DFT results

crystal & case & functional & remark & zero-point energy [eV] \\
\hline
gaseous W(CO)5(PMe3)⁺ & doublet, cation of: pentacarbonyl(trimethylphosphine)tungsten & ωB97X-D3(BJ) & - & 4.263 \\
gaseous Hf(OMe)4(NMe3)⁺ & doublet, in loosely held pieces, cation of: tetramethoxo(trimethylamine)hafnium & ωB97X-D3(BJ) & - & 7.822 \\
gaseous Y(OEt)3⁺ & doublet, cation of: triethoxoyttrium & ωB97X-D3(BJ) & - & 5.659 \\
gaseous Y(iPr-fmd)3⁺ & doublet, cation of: tris(N,N'-diisopropylformamidinato)yttrium & ωB97X-D3(BJ) & - & 17.753 \\
gaseous MnCp(CO)2(OH2)⁻ & doublet, in loosely held pieces, anion of: aquadicarbonyl(cyclopentadienyl)manganese & ωB97X-D3(BJ) & - & 3.385 \\
gaseous Cr(CO)5(SMe2)⁻ & doublet, in loosely held pieces, anion of: pentacarbonyl(dimethyl sulfide)chromium & ωB97X-D3(BJ) & - & 3.230 \\
gaseous WF5(NiPr2)⁺ & doublet, cation of: (diisopropylamido)pentafluorotungsten & ωB97X-D3(BJ) & the ion is at best metastable & 5.698 \\